{"compound": "interstitial Fe near the interface of SiO2 on Si(001) (model 2)", "system": "1.5 Å into the Si from interface 1, bonded to 4 O at charge +2, bonded to 6 Si at charge -2", "method": "TASK", "remark": "one site in one model; includes a wider rearrangement of the stack; the defect moves or rebonds away from this site; a charge may be bound only by the small cell; its depth differs with its charge", "thermodynamic transition level ε(+2/+1) relative to the Si valence band maximum [eV]": 0.00}
{"compound": "near-interface N vacancy complexed with 2 H atoms at Si3N4/Si(001)", "system": "0.3 Å from interface 1 on the amorphous Si3N4 side", "method": "HSE06", "remark": "one site in one model; one charge is only metastable; the glass itself may hold the carrier; the passivant doesn't stay bonded at the defect; a nearby site is lower; a lower state of another sort isn't counted; includes a wider rearrangement of the stack; this method missed its lab check", "thermodynamic transition level ε(+1/0) relative to the Si valence band maximum [eV]": 1.96}
{"compound": "Pt on Si's site with added H near the interface of Si4O5N2 on Si(001)", "system": "3.4 Å into the Si from interface 1", "method": "TASK", "remark": "one site in one model; one charge is only metastable; not checked against measurements", "thermodynamic transition level ε(-1/-2) relative to the Si valence band maximum [eV]": 1.24}
{"compound": "a Si vacancy near the interface of ZrO2/SiO2 on Si(001)", "system": "7.2 Å into the Si from interface 1, the upper (001) face of Si against SiO2, at a site bonded to 4 Si", "method": "HSE06", "remark": "one site in one model; the defect moves or rebonds away from this site; not converged with the cell's size; this method missed its lab check", "thermodynamic transition level ε(-1/-2) relative to the Si valence band maximum [eV]": 0.94, "EC − Et (-1/-2, Si) [eV]": 0.19, "thermodynamic charge-state transition energy (-1/-2) measured from the valence band top of amorphous SiO2 [eV]": 4.92, "Ec − E(-1/-2), amorphous SiO2 [eV]": 2.55, "thermodynamic charge-state transition energy (-1/-2) measured from the valence band top of amorphous ZrO2 [eV]": 4.05, "Ec − E(-1/-2), amorphous ZrO2 [eV]": 1.02}
{"compound": "O interstitial close to the Si(001)/Si2N2O interface", "system": "1.8 Å from interface 2 into the Si, q = 0: bonded to 2 Si, q = -2: bonded to 2 Si", "method": "r2SCAN", "remark": "one site in one model; a metastable level in HSE06; the same calculation in HSE06 missed its lab check", "thermodynamic transition level ε(-1/-2) relative to the Si valence band maximum [eV]": 0.46}
{"compound": "N on Si's site near the interface of pseudomorphic Si0.75Ge0.25 on Si(001)", "system": "d = 0.3 Å into Si from interface 1, 4 bonded Si neighbours", "method": "HSE06", "remark": "one site in one model; this method missed its lab check", "thermodynamic transition level ε(0/-1) relative to the Si valence band maximum [eV]": 0.88, "EC − Et (0/-1, Si) [eV]": 0.25}
{"compound": "an O vacancy with added Cl near the interface of Al2O3 on Si(001)", "system": "0.2 Å into the amorphous Al2O3 from interface 1, the upper (001) face of Si against Al2O3", "method": "TASK", "remark": "one site in one model; the same calculation in HSE06 missed its lab check", "thermodynamic transition level ε(+1/-1) relative to the Si valence band maximum [eV]": 0.87}
{"compound": "O interstitial close to the Si(001)/HfO2 interface", "system": "0.6 Å into the Si from interface 1, the upper (001) face of Si against HfO2, bonded to 2 Si at charge 0, bonded to 1 Hf + 1 Si at charge -2", "method": "HISS", "remark": "one site in one model; one charge is only metastable; not converged with the cell's size; its depth differs with its charge; the same calculation in HSE06 missed its lab check", "thermodynamic transition level ε(0/-2) relative to the Si valence band maximum [eV]": 2.53}
{"compound": "Si vacancy with added H near the interface of HfO2/SiO2 on Si(001)", "system": "3.0 Å inside the Si from interface 1, where its top (001) surface meets SiO2", "method": "r2SCAN", "remark": "one site in one model; one charge is only metastable; the same calculation in HSE06 missed its lab check", "thermodynamic transition level ε(-1/-2) relative to the Si valence band maximum [eV]": 0.93}
{"compound": "V_Si close to the interface between pseudomorphic Ge and Si(001)", "system": "d = 7.5 Å into Si from interface 1, 4 bonded Si neighbours", "method": "HSE06", "remark": "one site in one model; one charge is only metastable; this method missed its lab check", "thermodynamic transition level ε(-1/-2) relative to the Si valence band maximum [eV]": 0.86, "EC − Et (-1/-2, Si) [eV]": 0.26}
{"compound": "an O vacancy near the interface of Al2O3/SiO2 on Si(001)", "system": "1.4 Å into the amorphous SiO2 from interface 4, the lower (001) face of Si against SiO2, at a site bonded to 2 Si", "method": "HSE06", "remark": "one site in one model; one charge is only metastable; includes a wider rearrangement of the stack; this method missed its lab check", "thermodynamic transition level ε(+2/0) relative to the Si valence band maximum [eV]": -0.16, "EC − Et (+2/0, Si) [eV]": 1.28, "thermodynamic charge-state transition energy (+2/0) measured from the valence band top of amorphous Al2O3 [eV]": 3.01, "Ec − E(+2/0), amorphous Al2O3 [eV]": 2.43, "thermodynamic charge-state transition energy (+2/0) measured from the valence band top of amorphous SiO2 [eV]": 3.50, "Ec − E(+2/0), amorphous SiO2 [eV]": 3.98}
{"compound": "V_O near the interfaces of a Hf0.5Zr0.5O2/SiO2 bilayer on Si(001)", "system": "4.6 Å into the amorphous Hf0.5Zr0.5O2 from interface 2, the first interface of SiO2 with Hf0.5Zr0.5O2, at a site bonded to 2 Hf + 1 Zr", "method": "HSE06", "remark": "one site in one model; one charge is only metastable; the glass itself may hold the carrier; a nearby site is lower; a lower state of another sort isn't counted; not converged with the cell's size; this method missed its lab check", "thermodynamic transition level ε(+1/0) relative to the Si valence band maximum [eV]": 1.30, "EC − Et (+1/0, Si) [eV]": -0.18, "thermodynamic charge-state transition energy (+1/0) measured from the valence band top of amorphous SiO2 [eV]": 4.78, "Ec − E(+1/0), amorphous SiO2 [eV]": 2.69, "thermodynamic charge-state transition energy (+1/0) measured from the valence band top of amorphous Hf0.5Zr0.5O2 [eV]": 4.48, "Ec − E(+1/0), amorphous Hf0.5Zr0.5O2 [eV]": 0.83}